First-principles data

Rh3Bi2S2 (R-3m), Mn substituting for Rh, 1 in 12 by PBEsol (remark: doubtful) -> total spin magnetic moment of the cell 3.533 Bohr magnetons